{"formula": "rhombohedral LaAlO3", "sg": "R-3c", "case": "interstitial La, in the growth that favours it most", "xc": "r2SCAN with HSE06 band edges", "formation energy with Fermi level at valence band top (charge +3) [eV]": 0.46, "formation energy with Fermi level at valence band top (charge +2) [eV]": 4.43, "formation energy with Fermi level at valence band top (charge +1) [eV]": 9.50, "formation energy with Fermi level at valence band top (charge 0) [eV]": 14.09, "formation energy with Fermi level at valence band top (charge -1) [eV]": 19.47}
{"formula": "monoclinic CeNbO4", "case": "(010)-oriented surface, terminated by 2 O over Ce, from the bulk band edges", "xc": "r2SCAN+U", "ionization potential [eV]": 4.47}